First-principles data

[MACE-MPA-0+D3(BJ) (machine-learned potential)] LuYAl2O6 (P-3m1): bulk elastic modulus = 178 GPa
[SevenNet-l3i5 (machine-learned potential)] Co2PBr (R3m): bulk elastic modulus = 87 GPa
[MACE-MPA-0 (machine-learned potential)] Zr3Ti2N5 (C2/m): bulk elastic modulus = 248 GPa
[MACE-MPA-0 (machine-learned potential)] monoclinic NbS8ScSr4 (C2/m): bulk elastic modulus = 55 GPa
[PET-MAD-S 1.6 (machine-learned potential)] marcasite-type RuAs2 (Pnnm): bulk elastic modulus = 145 GPa
[PET-OMat-S (machine-learned potential)] hexagonal CNTaW (P-6): bulk elastic modulus = 310 GPa
[PET-OMat-S (machine-learned potential)] trigonal AlCoNi (P3m1): bulk elastic modulus = 150 GPa
[r2SCAN] cubic cobalt metal (Co) (Im-3m) (remark: doubtful: the cell is unstable against strain in DFT): bulk elastic modulus = 202 GPa; vs expt.: Co (P63/mmc): bulk modulus = 186 GPa (298 K)
[PBE+D3(BJ)] trigonal HfSSe3Sn (P3m1): bulk elastic modulus = 36 GPa
[MS2] Ta (Im-3m): bulk elastic modulus = 209 GPa; vs expt.: bulk modulus = 196.3 GPa
[PBEsol] tetragonal C2NbV (P4/mmm): bulk elastic modulus = 319 GPa
[PET-OMat-S+D3(BJ) (machine-learned potential)] AsTaBr8 (P2/m): bulk elastic modulus = 15 GPa